Simulation summary

| compound | symmetry | method | mean electron effective mass [m_e] |
|---|---|---|---|
| CaMg<sub>5</sub>Se<sub>6</sub> | Cm, monoclinic | rMS-RPBEl | 0.24 |
| BiCuRb<sub>2</sub> | Cmcm, orthorhombic | GGA-PBEsol | 0.18 |